Computed values

Within HSE12, rhombohedral RbCrS2 in R3m is found to have a magnetization M of 0.75 μB/atom.

Within PBEsol+DMFT, HfTa2Nb2 in P-1 is found to have a largest screened d-shell local moment in the paramagnetic phase of 0.146 μ_B, a maximum equal-time d-shell moment of 1.738 μ_B and a quasiparticle mass enhancement 1/Z of 1.050.